Calculated properties

| compound | system | theory | remark | isotropic part of the ¹¹⁵In hyperfine tensor [MHz] | ¹¹⁵In hyperfine interaction along the principal axis of weakest coupling [MHz] | principal ¹¹⁵In hyperfine coupling constant of intermediate magnitude [MHz] | largest-magnitude eigenvalue of the In-115 hyperfine matrix [MHz] |
|---|---|---|---|---|---|---|---|
| amorphous InGaZnO4 of low density (5.24 g/cm³) | In atom (neighbours O at 2.02, 2.11, 2.11 and 2.19 Å; nearest metal Ga at 3.12 Å; 1.82 Å from the defect) at an O vacancy holding one H (charge 0; as H on metal; the missing O was bonded to 2 In and 1 Zn; nearest metals In at 1.8 Å, In at 1.9 Å, Zn at 2.2 Å, Zn at 2.5 Å and In at 3.5 Å) | DFT-r2SCAN | not checked against measurements; a learned potential made the glass; this method's Ga and In couplings were 30 to 70% too small in two measured radicals; the isotropic part lacks core polarization; this form is never the stable one in HSE06 | 597 | 552 | 558 | 681 |